Calculated properties

- C<sub>7</sub>H<sub>7</sub>NO<sub>3</sub>S (P-1), at p = 6 GPa: SCAN+rVV10 theoretical band gap E<sub>g</sub> 1.58 eV
- Zr3CrAl2C2 (P3m1), on the lattice of Ta3CrAl2C2: AM05 theoretical band gap E<sub>g</sub> 0.00 eV
- CaLaIrZn (Amm2): PBEsol theoretical band gap E<sub>g</sub> 0.00 eV
- Nb<sub>3</sub>Ir<sub>3</sub>Ge<sub>2</sub>Si (P-62m): LAK theoretical band gap E<sub>g</sub> 0.00 eV
- PtCuAl<sub>2</sub> (Imm2): PBEsol theoretical band gap E<sub>g</sub> 0.00 eV
- MgHf<sub>2</sub>Ni<sub>9</sub> (P4/mmm), +2.4% biaxial strain parallel to (001), zero out-of-plane strain: BEEF-vdW theoretical band gap E<sub>g</sub> 0.00 eV
- Na2NiO3 (C2/m): GW (G0W0 from PBEsol) theoretical band gap E<sub>g</sub> 1.74 eV
- Ti<sub>6</sub>C<sub>3</sub>N (C2): HSE06 theoretical band gap E<sub>g</sub> 0.00 eV
- Cu<sub>2</sub>AsCl (P3m1), at p = 1.5 GPa: r²SCAN theoretical band gap E<sub>g</sub> 0.00 eV
- MoPd<sub>5</sub>Te (P4/mmm), fixed CrPd<sub>5</sub>Te cell: r²SCAN theoretical band gap E<sub>g</sub> 0.00 eV
- Os<sub>4</sub>Si<sub>3</sub>Ge<sub>3</sub> (C222): GLLB-SC theoretical band gap E<sub>g</sub> 0.87 eV
- In<sub>6</sub>AsSb<sub>5</sub> (Pmmm): HSE06 theoretical band gap E<sub>g</sub> 0.00 eV
- Hg<sub>2</sub>Be<sub>2</sub>SeTe<sub>3</sub> (P3m1), +0.8% biaxial strain parallel to (10-10): HSE06 theoretical band gap E<sub>g</sub> 0.36 eV
- VNi<sub>2</sub>Ga (P2<sub>1</sub>/m): PBEsol theoretical band gap E<sub>g</sub> 0.00 eV
- RbNaCu4Cl4I2 (Pm): r²SCAN theoretical band gap E<sub>g</sub> 2.40 eV
- ScTiRuIn (P4mm): WC theoretical band gap E<sub>g</sub> 0.00 eV
- C<sub>5</sub>H<sub>11</sub>NO<sub>5</sub> (Cc), at p = 4 GPa: DD-r2SCANH theoretical band gap E<sub>g</sub> 9.19 eV
- Bi2Te3-type In2Te3 (R-3m), at 1 GPa: r²SCAN theoretical band gap E<sub>g</sub> 0.00 eV [observed: In2Te3 (F-43m) at ambient pressure: band gap = 1.04 eV (298 K, indirect)]
- Cd<sub>3</sub>MgS<sub>2</sub>Te<sub>2</sub> (Pmm2), -0.8% biaxial strain parallel to (100): MS2 theoretical band gap E<sub>g</sub> 1.07 eV
- C<sub>12</sub>H<sub>16</sub>CdN<sub>2</sub>S<sub>8</sub> (C2/m), +1.6% biaxial strain parallel to (010): HSE06+D3(BJ) theoretical band gap E<sub>g</sub> 2.39 eV
- Y<sub>3</sub>Rh<sub>2</sub>Pt (P4/mmm): MS-PBEl theoretical band gap E<sub>g</sub> 0.00 eV
- WNi<sub>5</sub>Al<sub>4</sub> (P4/mmm): r2SCAN+SOC theoretical band gap E<sub>g</sub> 0.00 eV
- MgBeZn<sub>4</sub>Se<sub>6</sub> (P3m1): HSE06 theoretical band gap E<sub>g</sub> 2.74 eV
- BaAg<sub>2</sub>GeS<sub>3</sub>Se (P2<sub>1</sub>), -2% biaxial strain parallel to (100): HSE12 theoretical band gap E<sub>g</sub> 1.93 eV
- Y<sub>3</sub>Zn<sub>4</sub>Al<sub>2</sub> (C2/m): r2SCAN+SOC theoretical band gap E<sub>g</sub> 0.00 eV
- Hf3Co6B3Si2Ge (Fmm2), -2.25% biaxial strain in the (001) plane: HSE06 theoretical band gap E<sub>g</sub> 0.00 eV
- WPt<sub>2</sub>Co (Cmcm), at p = 6 GPa: r2SCAN+rVV10 theoretical band gap E<sub>g</sub> 0.00 eV
- Y2ZnSnO6 (C2/m), on the lattice of Y2ZnPtO6: MGGAC theoretical band gap E<sub>g</sub> 3.92 eV
- Li3GaN2 (Ia-3), -3% biaxial strain in the (110) plane, other dimensions held: DD-RSH-CAM+SOC theoretical band gap E<sub>g</sub> 4.56 eV [observed: unstrained Li3GaN2 (cubic, Ia-3): band gap = 4.15 eV]
- Ta<sub>3</sub>Ru<sub>4</sub>Cu (Pmmm): TASK theoretical band gap E<sub>g</sub> 0.00 eV
- Zr2Ni12Si7 (P-3), -1.2% biaxial strain in the (11-20) plane: PBEsol theoretical band gap E<sub>g</sub> 0.00 eV
- K<sub>2</sub>CP<sub>2</sub> (I4/mmm): HSE06 (remark: doubtful: it relaxed to a cell whose proportions differ from the given one's by over 8%) theoretical band gap E<sub>g</sub> 2.22 eV